* PbAt2, two-dimensional crystal, two layers, parallel, At over a deeper At: r²SCAN+rVV10 interlayer binding energy Eb of the two sheets 0.196 J/m^2
* Po3Bi2, two-dimensional crystal, two layers, turned 180°, Po over Po: rev-vdW-DF2 interlayer binding energy Eb of the two sheets 0.211 J/m^2
* SrH2S2, two-dimensional crystal, two layers, turned 180°, H over S: r²SCAN+D3(BJ) interlayer binding energy Eb of the two sheets 0.199 J/m^2
* In2O, two-dimensional crystal, two layers, turned 180°, In over In: rev-vdW-DF2 (remark: doubtful) interlayer binding energy Eb of the two sheets 0.382 J/m^2
* GaAlSeS, two-dimensional crystal, two layers, parallel, Se over S: DFT-LDA interlayer binding energy Eb of the two sheets 0.077 J/m^2
* WSTe, two-dimensional crystal, two layers, parallel, S over W: r²SCAN+D3(BJ) interlayer binding energy Eb of the two sheets 0.455 J/m^2
* LuOBr, sheet, two layers, parallel, Br over Lu: r²SCAN+D3(BJ) interlayer binding energy Eb of the two sheets 0.250 J/m^2
* ordered InSe0.5S0.5, two-dimensional crystal, two layers, turned 180°, S over Se: rev-vdW-DF2 interlayer binding energy Eb of the two sheets 0.152 J/m^2
* ZnSnO3, sheet, two layers, parallel, O over O: DFT-LDA interlayer binding energy Eb of the two sheets 0.239 J/m^2
* MgSnSi2O6, sheet, two layers, parallel, Sn over Mg: MACE-MPA-0+D3(BJ) (machine-learned potential) interlayer binding energy Eb of the two sheets 0.510 J/m^2
* InSb2Te4, two-dimensional crystal, two layers, turned 180°, Te over Te: optPBE-vdW interlayer binding energy Eb of the two sheets 0.219 J/m^2
* Po2Bi2S, two-dimensional crystal, two layers, turned 180°, Po over Po: rev-vdW-DF2 interlayer binding energy Eb of the two sheets 0.204 J/m^2
* BSe, sheet, two layers, turned 180°, Se over Se: PET-MAD-S 1.6+D3(BJ) (machine-learned potential) interlayer binding energy Eb of the two sheets 0.214 J/m^2
* CaTlSCl, two-dimensional crystal, two layers, turned 180°, Tl over S: rev-vdW-DF2 interlayer binding energy Eb of the two sheets 0.168 J/m^2
* SiP, sheet, two layers, turned 180°, P over a hollow: vdW-DF3-opt2 interlayer binding energy Eb of the two sheets 0.325 J/m^2
* Sb2SSe2, two-dimensional crystal, two layers, parallel, Se over S: r²SCAN+D4 interlayer binding energy Eb of the two sheets 0.254 J/m^2